Calculated properties

Calculations on Cu2SSe3SiZn (Cm) (-0.8% biaxial strain parallel to (001)) with PBEsol yield a lowest ω_opt(Γ) (< 0 if imaginary) of 64.49 cm-1.
Calculations on Hg2PdY3 (P-3m1) with HSE12s yield a lowest ω_opt(Γ) (< 0 if imaginary) of 28.69 cm-1.
Calculations on IrRuSi2Zr (I-4m2) with SevenNet-0 (machine-learned potential) yield a lowest ω_opt(Γ) (< 0 if imaginary) of 69.28 cm-1.
With r2SCAN, we obtain for InAl5AsSb5 (P3m1) (+3% biaxial strain in the (11-20) plane, other dimensions held) a lowest ω_opt(Γ) (< 0 if imaginary) of 32.78 cm-1.
Calculations on CaO2Sn (Pmmn) with PBEsol yield a lowest ω_opt(Γ) (< 0 if imaginary) of 31.44 cm-1.
Calculations on tetragonal S2Si with r2SCAN yield a lowest ω_opt(Γ) (< 0 if imaginary) of 125.1 cm-1, a lattice thermal conductivity (κ_xx + κ_yy + κ_zz)/3 at 300 K of 14.59 W/(m K), an in-plane (⊥ c) lattice thermal conductivity at 300 K of 12.99 W/(m K), a lattice thermal conductivity κ_L along c at 300 K of 17.80 W/(m K) and an average lattice thermal conductivity of the isotopically pure crystal at 300 K of 14.87 W/(m K).
With PBEsol, we obtain for half-Heusler GeHfPt (F-43m) a lowest ω_opt(Γ) (< 0 if imaginary) of 173.3 cm-1 and a birefringence Δn (n_e − n_o) of 0.000.
Calculations on SSe4Zn5 (R3m) with r2SCAN yield a lowest ω_opt(Γ) (< 0 if imaginary) of 39.23 cm-1.
Calculations on Ga2TeS (P63mc) (at 4 GPa) with vdW-DF3-opt1 yield a lowest ω_opt(Γ) (< 0 if imaginary) of 28.89 cm-1.
Calculations on AlCa3N (Pm-3m) with HSE06 yield a lowest ω_opt(Γ) (< 0 if imaginary) of 158.1 cm-1.
With PET-OMat-S (machine-learned potential), we obtain for AlAsGa2N2 (Imm2) a lowest ω_opt(Γ) (< 0 if imaginary) of 118.3 cm-1.
With MEAM (force field), we obtain for D1a Ni4W (uniaxial strain ∥ [110]: -1.2%) a lowest ω_opt(Γ) (< 0 if imaginary) of 190.8 cm-1.
Calculations on AgBrCl3Ga (P1) (uniaxial strain ∥ [100]: -2%) with HSE06 yield a lowest ω_opt(Γ) (< 0 if imaginary) of 24.65 cm-1.
Calculations on β-GaS ([1-100]–[0001] shear strain: +2.4%) with LDA yield a lowest ω_opt(Γ) (< 0 if imaginary) of 22.49 cm-1.
With PET-OMat-S (machine-learned potential), we obtain for Au4InSn (Cmmm) a lowest ω_opt(Γ) (< 0 if imaginary) of 27.93 cm-1.
Calculations on AlCaMg (Imma) with SevenNet-0 (machine-learned potential) yield a lowest ω_opt(Γ) (< 0 if imaginary) of 115.3 cm-1.